DFT results

crystal; space group; system; theory; result
Pt5Ru; Cmmm; -; LAK; D(E) averaged from about 0.2 eV below to about 0.2 eV above E_F 1.474 states/eV per atom
NbPt2Al; Fm-3m; keeping the NbRu2Al lattice; BLYP; "D(E) averaged from about 0.2 eV below to about 0.2 eV above E_F 0.756 states/eV per atom; average Fermi velocity 4.575 10⁵ m/s"